Simulation summary

ordered Mg0.5Cd0.5S0.5Te0.5 (P3m1) was studied in r2SCAN, where its computed band gap equals 1.15 eV.
C1 Ge2 Si2 (R3m) (ε_biax = -1% in the (0001) plane) was studied in optB86b-vdW, where its computed band gap equals 0.00 eV.